[r2SCAN+rVV10 shifted to the HSE06 gap] La2AuAlSe5 [Cmc21, orthorhombic]: long-wavelength refractive index = 2.92, ε_inf = 8.50, RI at 589 nm = 3.36, birefringence in the long-wavelength limit = 0.066, optical birefringence at 589 nm = 0.152, threshold energy for direct absorption of 1 per micrometer = 1.91 eV
[DFT-r2SCAN] NiIrSn2 [Pnnm, orthorhombic], 193Ir Mössbauer effect: δ(Ir) relative to metallic Ir = -0.03 mm/s